First-principles data

ωB97M-V/SMD//B3LYP-D4 predicts that the intermediate in the aqueous cleavage of the Ge-Ge bond of Ge(GeH3)F2-GeH3 (a cluster model of germanium) by water (3 further explicit waters, in pure water, direct path with no adduct; at this point: with the bond broken and a new group on the center) has an intrinsic atomic orbital charge on the central Ge of 1.44 e, an intrinsic atomic orbital charge on the leaving Ge of -0.31 e and a Ge-O Wiberg bond order (new bond) of 0.79. transition-state theory on ωB97M-V//r2SCAN+rVV10 predicts that the reaction HfCp2Cl2 → Hf(C5H5)2Cl* + Cl* (HfCp2Cl2 = dichlorobis(cyclopentadienyl)hafnium) on a-HfO2 with an OH site density of 6.7 sites/nm² (surface cell area 1.19 nm², p = 10 Pa) (remark: r2SCAN+rVV10 missed its lab check on sticking probabilities; a lower path may exist; one patch of a glass that a learned potential made) has a log10 of the rate constant of the reaction from the adsorbed state in s⁻¹ (250 °C) of 5.7. ωB97M-V//ωB97X-D3(BJ) gives dissociative electron ionisation of an isolated WOI molecule into WO⁺, atomic iodine and 2 outgoing electrons (remark: not checked against measurements) a thermochemical threshold energy at 0 K of 11.00 eV. r2SCAN+rVV10 gives 2H-MoSe2 (P63/mmc) with a substitutional P_Se density of 6.7×10²⁰ cm⁻³ (2.08% of the Se sublattice) (bulk layered crystal, periodic array of neutral dopants, at the undoped r2SCAN+rVV10 lattice, site symmetry 3m) (remark: not checked against measurements) a mean nearest-neighbor distance of P of 2.413 Å, a displacement of P from the lattice site of 0.13 Å and a mean nearest-neighbor distance of the replaced atom in the undoped host of 2.530 Å.